DFT results

compound; symmetry; case; method; remark; result
alpha-quartz SiO2; P3221; +2% biaxial strain in the (0001) plane, other dimensions held; BKS (force field); -; lowest zone-center optical phonon frequency (negative if imaginary) 157.7 cm-1
Fe₃Co₂Pt; P4/mmm, tetragonal; -; revTPSS; -; "N(E) within ~0.2 eV of EF 0.676 states/eV per atom; electron spin polarization in an energy window around EF -55.35 %; maximum site-projected spin moment 2.869 Bohr magnetons"
Pb₂TiSnO₆; Pmm2, orthorhombic; -; r2SCAN meta-GGA; doubtful: it includes the strain energy of another functional's geometry; formation energy from the elements -2.1 eV per atom
Hg₃ZnCdSeTe₄; Cm, monoclinic; -; DFT (PBE); -; cell volume per atom 34 A^3/atom
VSeTe; -; atomically thin sheet, lattice fixed to that of MoSeTe; DFT (PBE); doubtful; VBM depth below vacuum 5.4 eV
LiCaSn; P6̄m2, hexagonal; -; r2SCAN meta-GGA; -; cell volume per atom 25 A^3/atom
CrTi₂HfN₄; Pmmm, orthorhombic; biaxial ε∥ = -2%, (001) plane; DFT (PBEsol); -; "distance from Ti to its farthest first-shell neighbor 2.183 angstrom; strain perpendicular to the (001) plane 1.332 %"
Ir₂NiSi₆; P3̄m1, trigonal; -; DFT (PBE); -; cell volume per atom 15 A^3/atom